Simulation summary

Task: estimate the HSE06 result for MgSr2Se3 in Immm.
Answer: theoretical bandgap energy 3.02 eV

Task: estimate the TASK result for kesterite ZnCu2SiS4 in I-4.
Answer: harmonic average of the effective mass of holes over crystal directions 2.072 m₀

Task: estimate the PET-MAD-S 1.6 (machine-learned potential) result for MoBaS4 in I41/a.
Answer: lowest optical phonon frequency at Γ (imaginary shown as negative) 19.62 cm-1

Task: estimate the GGA-PBEsol result for 6H hexagonal perovskite Ta2SrBa3O9 (+2.4% biaxial strain in (0001), no Poisson relaxation).
Answer: CBM effective mass 1.10 m₀